{"formula": "ScW2Mo8", "sg": "C2/m", "xc": "DFT-r2SCAN", "calculated energy gap [eV]": 0.0}
{"formula": "NpY2Na3S6", "sg": "C2/m", "xc": "DFT-HSE06", "calculated energy gap [eV]": 2.1}
{"formula": "Sn4Ga3InBa2", "sg": "P-4m2", "xc": "DFT-r2SCAN", "calculated energy gap [eV]": 0.0}
{"formula": "Mg3Mn3O10B2", "sg": "P1", "xc": "DFT-HSE06", "calculated energy gap [eV]": 2.0}
{"formula": "FrRb2Au3Sb2", "sg": "R-3m", "xc": "DFT-HSE06", "calculated energy gap [eV]": 1.5}
{"formula": "PbZn4SiTeO10", "sg": "Pnma", "xc": "DFT-HSE06", "calculated energy gap [eV]": 4.1}
{"formula": "Ru2NiTa3", "sg": "Cmmm", "xc": "DFT-r2SCAN", "calculated energy gap [eV]": 0.0}
{"formula": "In2MnAgTe4", "sg": "Fmm2", "xc": "r2SCAN+rVV10", "calculated energy gap [eV]": 0.0}
{"formula": "Ni2InO4", "sg": "Fd-3m", "xc": "DFT-HSE06", "calculated energy gap [eV]": 0.0}
{"formula": "ThAlI", "sg": "P-3m1", "xc": "r2SCAN+rVV10", "calculated energy gap [eV]": 0.0}
{"formula": "Zr12TiAl3", "sg": "P4/mmm", "xc": "DFT-r2SCAN", "calculated energy gap [eV]": 0.0}
{"formula": "Sc3AsTe3", "sg": "P63/m", "xc": "DFT-HSE06", "calculated energy gap [eV]": 0.0}
{"formula": "terbium oxysulfide (Tb2O2S)", "sg": "P-3m1", "xc": "DFT-HSE06", "remark": "4f levels left out", "calculated energy gap [eV]": 4.1}
{"formula": "WScCa2O6", "sg": "P21/c", "xc": "DFT-HSE06", "calculated energy gap [eV]": 1.0}
{"formula": "Na2LiCoF6", "sg": "I4/m", "xc": "DFT-HSE06", "calculated energy gap [eV]": 5.3}
{"formula": "CeLi2NaBr6", "sg": "R3", "xc": "DFT-HSE06", "calculated energy gap [eV]": 4.8}